Computed values

At the r2SCAN+rVV10 level, the reaction GeH4(g) → GeH3* + H* (dissociative adsorption) at facing atoms of two dimer rows (bare Si and bare Si) on clean Si(001)-2×1 (2.36 nm² cell) shows a zero-point correction to E$_a$ from the adsorbed state of -0.01 eV, a zero-point vibrational contribution to the energy of the activated complex, relative to the separated reactants of 0.03 eV and a zero-point vibrational contribution to ΔE$_{ads}$ in the pre-reaction state of 0.03 eV.

According to LC-ωPBE-D3(BJ)/SMD//B3LYP-D4, the aqueous cleavage of the Si-O bond of SiH-O at a corner of the cage Si4O6, whose other corners bear H (a cluster model of hydrogen silsesquioxane) by acid hydrolysis with H3O⁺ (3 further explicit waters, etchant at 1 mol/L, associative path) (remark: this method missed its lab check; probably too high, as the hydronium must stay beside the bond) has a relative Gibbs energy of the pre-reactive complex (25 °C, separated reactants as zero) of 37.1 kJ mol⁻¹, a Gibbs free energy of the first transition state (Si-O bond formation) relative to the separated reactants at 25 °C of 65.4 kJ mol⁻¹, a ΔG(separated reactants → intermediate adduct) at 25 °C of 57.5 kJ mol⁻¹, a free energy of the second transition state (Si–O bond breaking and 2 hydrogen transfers) with respect to the isolated reactants at 25 °C of 60.0 kJ mol⁻¹ and a G$_{rel}$ of the product complex (25 °C, reference: infinitely separated reactants) of -21.1 kJ mol⁻¹.

At the r2SCAN level, an O atom (bonded to 2 In and 2 Zn; 2.77 Å from the defect) at interstitial H (charge -1; as H on metal; nearest metals In at 1.8 Å, Zn at 2.3 Å, In at 2.8 Å, Zn at 3.0 Å and Zn at 3.1 Å) in amorphous In-Ga-Zn oxide (In:Ga:Zn = 4:2:3) (remark: such values missed their lab check; a learned potential made the glass; usually not the lowest form at this charge; the sign means little, as η is near 1) shows a C_Q(¹⁷O) of 1.72 MHz and a quadrupole asymmetry parameter η of 0.98.

At the TASK level, interstitial O near the interface of orthorhombic HfO2(100) on amorphous SiO2 (1.3 Å into the amorphous SiO2 from interface 1, bonded to 1 O + 1 Si at charge 0, bonded to 1 Hf + 1 Si at charge -2) (remark: one site in one model; a metastable level in HSE06; the same calculation in HSE06 missed its lab check) shows a (0/-1) charge transition level above the VBM of orthorhombic HfO$_2$ of 1.73 eV and a (-1/-2) charge transition level above the VBM of orthorhombic HfO$_2$ of 0.60 eV.

At the PBEsol level, the band of the bend of OH bonded to Hf (one mode per cell) at the reacting site before the step (O)2HfCl2* + H2O → (O)2HfCl(OH)* + HCl (earlier: HfCl4 binds at O-H and loses Cl as HCl, then the grafted group loses Cl as HCl to another O-H) on hydroxylated monoclinic HfO$_2$($\bar{1}$11) slab carrying 2.3 bridging and 2.3 terminal OH groups per square nanometer (1.3 nm² cell) (remark: not checked against measurements; rough, from few k-points) shows an I$_{IR}$ per cell (in-plane, x + y) of 130 km/mol.

At the r2SCAN-D4//PBE0-D3(BJ) level, the gas-phase reaction AlF3(NCMe) → AlF3 + MeCN (NCMe: acetonitrile) (remark: this method missed its lab check) shows an enthalpy of bond dissociation at 298 K of 135.4 kJ mol⁻¹.

According to harmonic transition-state theory on RPBE//rev-vdW-DF2, the reaction cyclo[CH(SiH2)CHCHCHCH]* → cyclo[CH(SiH)CHCHCHCH]* + H* on Si-terminated C49-TiSi2(021) (axes a < c < b) (remark: the saddle has no imaginary mode on a rigid slab; the surface itself rearranges; the barrier may be too low, as DFT didn't follow the whole path) has a log10 of the forward rate constant in s⁻¹ at 200 °C of 7.8, a log10 of the forward rate constant in s⁻¹ at 300 °C of 8.7, a log10 of the forward rate constant in s⁻¹ at 400 °C of 9.4 and a log10 of the reverse rate coefficient in s⁻¹ per surface site at 300 °C, for unit coverages of the reacting species of 2.4.

At the r2SCAN level, a Si dangling bond (backed by three Si, a centre of the Pb family) near the interface of Si(110) with a nitrided SiO$_2$ layer (0.8 Å into the Si from interface 1) (remark: one site in one model; the same calculation in HSE06 failed its lab check) shows an ε(0/-1) − E$_{VBM}$, Si of 0.70 eV.

According to r2SCAN+rVV10, one Zn atom on free-standing graphene with a trivacancy (where it lands, in a periodic sheet of 69 atoms) has a work function on the side with the atom of 4.42 eV.

According to rev-vdW-DF2//r2SCAN+rVV10, the removal of one surface atom as CuI(g) on I adsorbed on clean Cu(111), coverage 6.1 nm⁻² (0.66 nm² cell) (remark: not checked against measurements; an upper bound) has a lowest removal energy found among the sites, with any ligands supplied by the surface of 4.00 eV.

According to ωB97X-D3(BJ), the gas-phase ligand-exchange reaction VOCl$_3$ + AlH$_3$ → VH(O)Cl$_2$ + AlH$_2$Cl has a reacting V-Cl bond length in reactant 1 of 2.12 Å, a Mayer bond order (MBO) of the reactive V–Cl bond in the first reactant of 1.12, a V Hirshfeld charge (first reactant) of 0.45 e, a length of the reacting Al–H bond in the second reactant of 1.59 Å, a MBO(Al–H) for the reacting bond in the second reactant of 0.95 and a Hirshfeld atomic charge q(Al) in the second reactant of 0.49 e.

According to transition-state theory on r2SCAN+rVV10, the reaction O-H* + AlMe2(OiPr) → O-AlMe2* + iPrOH (AlMe2(OiPr) = isopropoxodimethylaluminium) at a full inhibitor layer of bis(dimethylamino)dimethylsilane (bound by SiMe2(NMe2)2 + H* → SiC4H12N* + C2H7N; 2.1 per nm²) on amorphous SiO$_2$ with 4.1 OH/nm² (1.45 nm² cell, gas at 10 Pa) (remark: not checked against measurements; one patch of a glass that a learned potential made; the slab has a lower form; with estimated vibrations) has an E$_A$ (Arrhenius) for volatile product desorption at 250 °C of 0.91 eV, a log₁₀ of the Arrhenius prefactor for desorption of the gaseous reaction product, in s⁻¹, at 250 °C of 17.0 and a log10 k in s⁻¹ for the product desorption step at 250 °C of 8.2.

According to transition-state theory on r2SCAN+rVV10, MoO2Cl2 adsorbed on a full inhibitor layer of (dimethylamino)trimethylsilane (bound by SiMe3(NMe2) → SiC5H14N* + ½ H2; 2.0 per nm²) on bare W(110) (1.48 nm² cell, gas at 10 Pa) (remark: not checked against measurements; with estimated vibrations) has a log10(θ) at adsorption-desorption equilibrium for the intact molecule, 400 °C, reactions ignored of -0.4.

At the scalar-relativistic r2SCAN level, an isolated pair of neutral C and Ag atoms (lowest electronic state found, spin-unrestricted) shows a S² expectation value at an internuclear distance of 1 Å of 3.75, a S² expectation value at an internuclear distance of 1.1 Å of 3.76, a S² expectation value at an internuclear distance of 1.2 Å of 3.76, a S² expectation value at an internuclear distance of 1.3 Å of 3.76, a S² expectation value at an internuclear distance of 1.4 Å of 3.76 and a S² expectation value at an internuclear distance of 1.5 Å of 3.77.

According to LAK on r2SCAN geometries, an O atom (bonded to 1 In and 2 Ga; 3.90 Å from the defect) at interstitial H (charge -1; as H on metal; nearest metals In at 1.7 Å, Zn at 2.8 Å, Ga at 3.6 Å and Ga at 3.8 Å) in amorphous InGaZnO4 of low density (4.75 g/cm³) (remark: such values missed their lab check; a learned potential made the glass; usually not the lowest form at this charge) has a C_Q(¹⁷O) of 5.09 MHz.

At the r2SCAN+rVV10 level, lanthanum-doped wurtzite Al$_{0.67}$Sc$_{0.33}$N (8.33% of cation sites) ((0001) film at +2% biaxial strain, one quasi-random Al28Sc16La4N48 cell, single domain) (remark: not checked against measurements) shows an elastic tensor component C$_{11}$ of 240 GPa, an elastic tensor component C$_{12}$ of 127 GPa, an elastic tensor component C$_{13}$ of 122 GPa, an elastic tensor component C$_{33}$ of 179 GPa and an elastic tensor component C$_{44}$ of 92 GPa.

At the r2SCAN level, Cu in solid solution in IrO$_2$ (P4$_2$/mnm) (rich limits set by the pure elements or spontaneous vacancies, ignoring other compounds) (remark: this method missed its lab check; a structure wasn't relaxed in its final electronic state; this route is in doubt) shows an Ir-rich equilibrium activation enthalpy of diffusion via V_Ir, with its most stable site as the zero of energy of 8.52 eV and an activation energy for Ir-vacancy-mediated diffusion at equilibrium under O-rich conditions, referenced to the most stable site of 5.66 eV.

At the harmonic transition-state theory on rev-vdW-DF2 level, the reaction N2H4* → NH2NH* + H* on Rh(111) precovered with 4.0 Cl per nm² (1.01 nm² cell) (remark: this method missed its lab check on clean surfaces' barriers) shows a log10 of the forward rate constant in s⁻¹ at 200 °C of 4.4, a log10 of the forward rate constant in s⁻¹ at 300 °C of 5.9, a log10 of the forward rate constant in s⁻¹ at 400 °C of 7.0 and a log10 of the reverse rate coefficient in s⁻¹ per surface site at 300 °C, for unit coverages of the reacting species of 5.4.

According to ωB97M-V/SMD//B3LYP-D4 with no outer waters, aqueous [Cu(C2H4N4)(H2O)2]⁺ (T-shaped, singlet, ligand bound by 1 ring N, protonated at ring N; ligand, in any protonation state: 3-amino-1,2,4-triazole) has a HOMO level of -8.922 eV, an ε$_{LUMO}$ (orbital may be diffuse) of 0.531 eV, a ΔG$_{solv}$ (implicit solvent) of -282.9 kJ mol⁻¹ and a μ about the COM of 9.40 D.

According to r2SCAN+rVV10, bis(ethylcyclopentadienyl)ruthenium adsorbed on a full inhibitor layer of (dimethylamino)trimethylsilane (bound by SiMe3(NMe2) + H* → SiC3H9* + C2H7N; 2.5 per nm²) on model Ru native oxide: disordered RuO$_2$ overlayer on Ru(0001), 3.8 OH per nm² (1.57 nm² cell) (remark: not checked against measurements; one patch of a glass that a learned potential made) has a molecular ΔE$_{ads}$ (negative for binding) of -0.71 eV.

At the TASK on r2SCAN geometries level, P42/mnm SnO$_2$ containing 5.7×10²⁰ Sb atoms/cm³ in place of 2.08% of the Sn atoms (periodic array of neutral dopants, at the undoped r2SCAN lattice, no spin-orbit coupling) (remark: the same calculation in HSE06 missed its lab check) shows a Fermi energy E$_F$ above the valence-band maximum (VBM) of 3.364 eV, a blue shift of the absorption edge of 0.840 eV, an optical effective mass of the conduction electrons of 0.361 m₀ and an unscreened plasma energy ħω_p of 1.48 eV.

According to PBEsol, Ag solute atom at a CSL interface of Cu(111) and Ti(0001) (one solute atom per 0.66 nm², matched at 4:3 surface cells, rotated by 30°, Ti strained by -0.6% and -0.6%) (remark: the same calculation in r2SCAN missed its lab check; an idealized interface, with no sites tried inside the Ti; the conductor would break within itself first) has a change in ideal work of separation per segregant atom, Rice-Wang thermodynamic model, segregant on the Cu fracture surface (negative if embrittling) of -0.43 eV.

According to r2SCAN-D4/SMD//B3LYP-D4, aqueous Si–N bond hydrolysis in the silicon nitride model cluster SiF$_3$-N(SiH$_3$)$_2$ with assistance from H$_2$PO$_4$⁻ (3 further explicit waters, etchant at 1 mol/L, associative path) (remark: this method missed its lab check; another path, with a much lower barrier, may be taken instead; ωB97M-V's Si-N barriers are far below those from measured etch rates) has a Gibbs energy of activation at 25 °C taken as the largest increase from the reactants or any preceding minimum on or off the reaction path of 39.7 kJ mol⁻¹ and a base-10 logarithm of the per-bond Eyring rate in s⁻¹ at 25 °C and an etchant concentration of 1 mol L⁻¹ of 5.8.

At the r2SCAN+rVV10//rev-vdW-DF2 level, HCO* on the Mo/N-terminated β-Mo$_2$N(001) surface (remark: the same calculation in rev-vdW-DF2 missed its lab check) shows a formation energy w.r.t. CH$_4$(g) + H$_2$O(g) + H$_2$(g) of 0.52 eV.